* CaAuAl3 [I4mm]: DFT (r2SCAN) principal EFG component V_zz at the Au site -15.0 ×10²¹ V/m², η_Q(Au) 0.00
* AgCuHgGeSe4 [I-4]: r2SCAN+rVV10 principal EFG component V_zz at the Hg site 13.0 ×10²¹ V/m², η_Q(Hg) 0.00, magnitude of C_Q(Hg) 122 MHz, highest pure quadrupole resonance frequency of mercury 60.9 MHz, principal EFG component V_zz at the Ge site -0.17 ×10²¹ V/m²